DFT results

r2SCAN+U, with HSE06's ε∞ predicts that K$_2$Cu$_3$Ge$_5$O$_{14}$ (space group P$\bar{1}$) has a highest phonon frequency at Γ with the non-analytical term correction of 930 cm^-1.